First-principles data

vdW-DF-C09 gives monoclinic ZnNa3F6 (C2/m) a volume of 12.9 A^3/atom. r2SCAN gives monoclinic ordered Mg0.5Zn0.5S (Cm) an average distance from Mg to its 4 nearest neighbors of 2.439 Å. PBEsol predicts that tetragonal ordered CdS0.5Se0.5 (I-42d) (remark: without LO-TO splitting) has a highest phonon wavenumber at q = 0 (without LO–TO splitting) of 277 cm^-1. PET-OMAD-S (machine-learned potential) gives cubic TiSr6O8 (Fm-3m) (remark: without LO-TO splitting) a highest phonon wavenumber at q = 0 (without LO–TO splitting) of 574 cm^-1. HSE12 gives rhombohedral Sn3Ge2SiN8 (R3m) (at 1.5 GPa) a calculated E_gap of 2.40 eV. In experiments on unstrained MgO (periclase, Fm-3m), the density is 3.5 g/cm³. r2SCAN gives magnesium oxide (-1% uniaxial strain along [001]) a density of 3.646 g/cc, an avg. NN distance rNN of 2.076 Å, a shortest O–neighbor distance in the first coordination shell of 2.076 Å, a longest O–neighbour distance in the first coordination sphere of 2.103 Å and an average lateral strain of 0.242 %. HSE03 predicts that rhombohedral ReTa4 (R-3m) has a volume of 17.2 A^3/atom. LDA predicts that AgBC4N4 (P-43m) (-1% uniaxial strain along [001]) has an energy relative to the unstrained structure of 0.050 meV per atom and an axial stress under uniaxial loading (tensile positive) of -0.089 GPa. r2SCAN gives monoclinic AgSr6N (C2/m) a near-Fermi-level density of states (DOS, window half-width ≈ 0.2 eV) of 0.744 states/eV per atom. PBEsol gives VNb (P4/nmm) (remark: without LO-TO splitting) a highest phonon wavenumber at q = 0 (without LO–TO splitting) of 263 cm^-1. vdW-DF predicts that rhombohedral ZnCuPdCa (R3m) has a near-Fermi-level density of states (DOS, window half-width ≈ 0.2 eV) of 0.397 states/eV per atom and a Fermi-surface average of vF of 8.099 10⁵ m/s. SOGGA11 gives tetragonal InFe6Si (P4/mmm) an E_form of -0.03 eV/atom. rMS-RPBEl predicts that Fe2Bi2O7 (C2/m) has a magnetization M of 0.55 μB/atom. PET-OMAD-S (machine-learned potential) predicts that rhombohedral Cd7S2Se3Te2 (R3m) (remark: without LO-TO splitting) has a highest phonon wavenumber at q = 0 (without LO–TO splitting) of 279 cm^-1. PBEsol predicts that Ti6Al3CN2 (C2/m) (on the lattice of Hf6Al3CN2) has a near-Fermi-level density of states (DOS, window half-width ≈ 0.4 eV) of 0.657 states/eV per atom. r²SCAN+SOC gives B2 MnNi (+1.5% uniaxial strain along [001]) a magnetization M of 2.40 μB/atom.